DFT results

Crystal; Case; Theory; Remark; Switching barrier [meV per formula unit]
Gd,F-codoped polar orthorhombic HfO₂ (Pca2₁) with Gd on 12.5% of cation sites and F on 6.25% of anion sites; zero stress, single Hf₂₈Gd₄O₆₀F₄ SQS, homogeneous polarization switching via Pbcm, O ions crossing the cation planes; HSE06 on r²SCAN+rVV10 geometries; not checked against measurements; 176.8